Calculated properties

compound, space group, functional, remark, magnetic moment per atom [μB/atom], lab value
CeAl2PuO6, I-42m, r2SCAN+U, -, 0.60, -
CuMnGe, P3m1, r2SCAN meta-GGA, -, 1.33, -
NiCuO2, C2, r2SCAN meta-GGA, -, 0.00, -
Cs2Co2Te2Cl, I4/mmm, r2SCAN+rVV10, the magnetic order is undecided, 0.65, -
Mg2SeBr2, R-3m, HSE06+D3, -, 0.00, -
AlCu3HfLu, P63mc, r2SCAN meta-GGA, -, 0.00, -
Ni2K2Te2F, I4/mmm, r2SCAN+rVV10, the magnetic order is undecided, 0.00, -
V2AlO4, I41md, r2SCAN+U, -, 0.00, -
ordered Hf0.5Ti0.5NCl, Pmm2, r2SCAN+rVV10, -, 0.00, -
In3Lu5, P63/mcm, r2SCAN meta-GGA, -, 0.00, -
post-perovskite Fe2O3, Cmcm, r2SCAN+U, -, 0.00, Fe2O3 (γ): saturation moment per atom = 0.48 μB (0 K)
Al2CoThGe, I4mm, r2SCAN meta-GGA, -, 0.00, -
Rb2WO4, Cmcm, DFT (PBE), -, 0.00, -
ScO2H, Cmc21, r2SCAN+rVV10, -, 0.00, -
FeMnTl2S4, C2, r2SCAN meta-GGA, the magnetic order is undecided, 0.00, -
LiScBe2Si2, P-3m1, r2SCAN meta-GGA, -, 0.00, -
V2TaH2, P-6m2, r2SCAN meta-GGA, -, 0.00, -
Ti2Eu2O5S2, I4/mmm, r2SCAN meta-GGA, the magnetic order is undecided, 1.09, -
YCI, C2/m, DFT (PBEsol), -, 0.00, -
TiNa2S3, C2/m, rev-vdW-DF2, -, 0.00, -
Re2ThLi2O7, I4/mmm, r2SCAN meta-GGA, -, 0.00, -
YKTe2, P63/mmc, r2SCAN+rVV10, -, 0.00, -
Fe2TeO6, P42/mnm, r2SCAN meta-GGA, -, 0.00, -
WFe2O6, Fdd2, r2SCAN+U, -, 0.00, -